Calculated properties

formula; method; remark; ΔG of adsorption at 200 °C and a pressure of 10 Pa, harmonic adsorbate model [eV]; ΔG of adsorption at 300 °C and a pressure of 10 Pa, harmonic adsorbate model [eV]; ΔG of adsorption at 400 °C and a pressure of 10 Pa, harmonic adsorbate model [eV]
Al(C₂H₅)Cl₂/D0_23-ZrAl₃(110) (Al-terminated); optB88-vdW//rev-vdW-DF2; the same calculation in rev-vdW-DF2 missed its lab check on binding energies; -0.64; -0.37; -0.10